When surface-bound CH3C(O)CHC(C)O on silicon-terminated CoSi2(111) is calculated with rev-vdW-DF2 (remark: this method missed its lab check; the surface itself rearranges), the E_form (ref. CH4(g), H2O(g), H2(g)) is 5.24 eV.